First-principles data

surface reaction PF2* → PF* + F* on the Si-terminated IrSi(011) surface (axes b < a < c); rev-vdW-DF2 (remark: not checked against measurements); surface reaction energy ΔE, each adsorbate in its own cell -0.94 eV
surface reaction CH3CH2CH2CH2_ads → CH3CH2CHCH2_ads + H_ads on single-crystal Ru(10-15); r2SCAN+rVV10//rev-vdW-DF2 (remark: not checked against measurements); surface reaction energy ΔE, each adsorbate in its own cell -0.74 eV
CHCCHCCH* dissociation to CHCCHCC* + H* on the CoAl(110) surface exposing both Al and Co; RPBE//rev-vdW-DF2 (remark: not checked against measurements); surface reaction energy ΔE, each adsorbate in its own cell -0.02 eV
amorphous Ta2O5 film surface with an areal OH density of 4.7/nm², reaction [C4H9O3P]H* + MoCl5 → [C4H9O3P]MoCl4* + HCl at a full inhibitor layer of butylphosphonic acid (bound by BuPO3H2 + OH* → PC4H10O3* + H2O; 4.7 per nm²), lateral cell area: 1.27 nm²; r2SCAN+rVV10 (remark: not checked against measurements; one patch of a glass that a learned potential made; the slab has a lower form); reaction energy from the separated reactants to the separated products 1.39 eV
amorphous Al2O3 with 7.2 OH per nm², reaction O-H* + butanal → O-(butanal·H)*, 1.11 nm² cell; HSE06-D3(BJ)//r2SCAN+rVV10 (remark: not checked against measurements; includes a surface proton's move; one patch of a glass that a learned potential made; other bonds change too; the slab has a lower form); ΔE_rxn (separated reactants → adsorbed products) -0.39 eV
CH2CHCHO + O → CHCHCHO + OH reaction with all species adsorbed on Cu(111); r2SCAN+rVV10//rev-vdW-DF2 (remark: not checked against measurements); surface reaction energy ΔE, each adsorbate in its own cell 0.03 eV
bare Mo(110), reaction Mo(cht)(CO)3 → Mo(cht)(CO)2* + CO* (Mo(cht)(CO)3 = tricarbonyl(cycloheptatriene)molybdenum), 1.12 nm² cell; optB88-vdW//r2SCAN+rVV10 (remark: not checked against measurements); ΔE_rxn (separated reactants → adsorbed products, surface annealed) -5.29 eV
AlFI* -> AlF* + I* on γ-TiAl(110) with Al termination; optB88-vdW//rev-vdW-DF2 (remark: this method puts whole depositions too far uphill); surface reaction energy ΔE, each adsorbate in its own cell 0.29 eV
the reaction SiFN(CH3)2* → SiN(CH3)2* + F* on Ni/Si-terminated NiSi(111); rev-vdW-DF2 (remark: not checked against measurements; the surface itself rearranges); surface reaction energy ΔE, each adsorbate in its own cell -0.26 eV
C2H2* → 2 CH* on W(110); r2SCAN+rVV10//rev-vdW-DF2 (remark: not checked against measurements); surface reaction energy ΔE, each adsorbate in its own cell -0.34 eV
dissociation of adsorbed CH2NC into adsorbed CH2 and CN on the Si-terminated CoSi2(111) surface; RPBE//rev-vdW-DF2 (remark: not checked against measurements); surface reaction energy ΔE, each adsorbate in its own cell -0.12 eV
the reaction MoO2(NH3)Br2* → MoO2(NH2)Br2* + H* on Mo/N-terminated β-Mo2N(001); r2SCAN+rVV10//rev-vdW-DF2 (remark: this method puts whole depositions too far uphill); surface reaction energy ΔE, each adsorbate in its own cell 0.29 eV
amorphous Si3N4 with 4.3 NH2 and 4.3 NH per nm², reaction N-H* + Mo(NtBu)2(NMe2)2 → N-Mo(NtBu)2(NMe2)* + HNMe2 (Mo(NtBu)2(NMe2)2 = bis(tert-butylimido)bis(dimethylamido)molybdenum) at a full inhibitor layer of acetic acid (bound by AcOH + NH2* → C2H3O2* + NH3; 4.3 per nm²), less one molecule per cell,, 1.16 nm² cell; r2SCAN+rVV10 (remark: not checked against measurements; its edge-sharing tetrahedra may be unusually reactive; one patch of a glass that a learned potential made; the separated products may be too high; the slab has a lower form); reaction energy from the separated reactants to the separated products -0.39 eV
amorphous HfO2 film surface with an areal OH density of 6.7/nm², reaction O-H* + HfCp2Cl2 → O-Hf(C5H5)2Cl* + HCl (HfCp2Cl2 = dichlorobis(cyclopentadienyl)hafnium) at a full inhibitor layer of butanethiol (bound by BuSH + OH* → C4H9S* + H2O; 3.3 per nm²), lateral cell area: 1.19 nm²; optB88-vdW//r2SCAN+rVV10 (remark: not checked against measurements; a surface atom is drawn up, over an unknown barrier; one patch of a glass that a learned potential made); reaction energy from the separated reactants to the separated products 0.96 eV
H-covered pseudomorphic Si0.75Ge0.25(001)-2×1 with the in-plane lattice of Si, film strain −1.0%, reaction H* + H* → H2(g) (recombinative desorption) at the two atoms of one dimer (Ge-H and Ge-H), 2.36 nm² slab cell; HSE06-D3(BJ)//r2SCAN+rVV10 (remark: not checked against measurements; one random arrangement of the alloy); energy change of reaction, final state = separated products 1.49 eV; reaction energy ΔE before by-product desorption, products adsorbed 1.40 eV; product desorption energy 0.09 eV
the reaction cyclo[CH2CHCHCHCHCH]* → C6H6* + H* on Ni(111); r2SCAN+rVV10//rev-vdW-DF2 (remark: not checked against measurements); surface reaction energy ΔE, each adsorbate in its own cell -0.61 eV